Computed values

As2Se3 (space group P21/m), (201) surface, ending in half a plane of As16Se18 over 3 Se, from the bulk band edges | r2SCAN+rVV10 | conduction band minimum below the vacuum level: 4.44 eV
CdInSbTe (space group R3m), (11-20) surface, ending in CdInSbTe over CdInSbTe, from the bulk band edges | HSE | conduction band minimum below the vacuum level: 4.34 eV
Mg2FeNbO6 (space group R3), (11-20) surface, ending in O over O, O and Mg2FeNb, from the bulk band edges | r2SCAN+U | conduction band minimum below the vacuum level: 4.30 eV
Gd5Y11O24 (space group P1), (01-1) surface, ending in GdO3 over 2 Y, from the bulk band edges | HSE | conduction band minimum below the vacuum level: 0.25 eV
Ag$_2$CuN$_4$O$_{12}$ (011) surface (space group P$\bar{1}$, no. 2), terminated by 2 O, with O beneath, from the bulk band edges | HSE | conduction band minimum below the vacuum level: 4.33 eV
La2MgO4 (space group Cmce), (111) surface, ending in O over O and La, from the bulk band edges | r²SCAN | conduction band minimum below the vacuum level: 1.04 eV
Zr3SnO8 (space group P-43m), (100) surface, ending in 2 O over ZrSn, from the bulk band edges | r²SCAN | conduction band minimum below the vacuum level: 3.24 eV
Bi$_4$S$_5$Se (001) surface (space group C2/m, no. 12), terminated by a half-occupied layer of S, with S and Bi beneath, from the bulk band edges | r2SCAN+rVV10 | conduction band minimum below the vacuum level: 5.24 eV